Simulation summary

clean Ru(0001), reaction Hf(NMe2)4 → C8H23HfN4* + H* (by C-H scission; Hf(NMe2)4 = tetrakis(dimethylamido)hafnium) at a full inhibitor layer of butyl(dimethylamino)dimethylsilane (bound by SiMe2(nBu)(NMe2) → SiC8H20N* + ½ H2; 1.9 per nm²), less one molecule per cell,, supercell area of 1.57 nm² by r2SCAN+rVV10 (remark: an unconfirmed saddle; the inhibitors move aside, over an unknown barrier) → partial charge of the reacting Ru atom at the transition state from Bader analysis 0.04 e, partial charge of the reacting C atom at the transition state from Bader analysis 0.22 e, partial charge of the reacting H atom at the transition state from Bader analysis -0.04 e